First-principles data

When K$_2$SnZn in Cmcm, no. 63 (carriers: electrons) is calculated with a thermal average over PBEsol's bands (fitted to HSE06's), the electron conductivity mass m*$_c$ is 0.70 m_0.